Q: What does r2SCAN give for MoZn4In8Sn3P16 (P-4m2) (remark: the magnetic order is undecided)?
A: The highest magnetic moment on any atom is 1.16 Bohr magnetons, the magnetisation μ$_{0M}$ is 0.03 T and the magnetic energy difference ΔE = E$_{other}$ − E$_{FM}$ (lowest-energy other order) is -7 meV per magnetic atom.

Task: estimate the r2SCAN+U result for Mg15V2O18 (C2).
Answer: magnetization M 0.0 Bohr magnetons per atom

Q: What does r2SCAN give for Ti$_{3}$Hf$_{6}$Sc$_{3}$AsTe$_{23}$ (P31m)?
A: The bulk modulus B is 24 GPa.

Task: estimate the r2SCAN result for Rh$_{4}$CsGeSiAs (P4/nmm).
Answer: bulk modulus B 62 GPa